{"compound": "LaGeSi", "space_group": "Imma, orthorhombic", "method": "r2SCAN, for the best-conducting or the mean polarisation", "remark": "above a zero of ε1 at 2.64 eV that is too damped to count", "lowest plasmon energy for the most conductive or the average polarisation [eV]": 14.25}